We ran r2SCAN meta-GGA on DyNi4B in P6/mmm and found that its phonon cutoff energy is 79 meV.
When half-Heusler LiInSn in F-43m is calculated with PBEsol with spin–orbit coupling, the phonon cutoff energy is 33 meV.
When Mg4RuIrGe2 in P-6m2 is calculated with PBEsol with spin–orbit coupling, the phonon cutoff energy is 41 meV.
We ran r2SCAN meta-GGA on beta-MoGe2 and found that its phonon cutoff energy is 36 meV.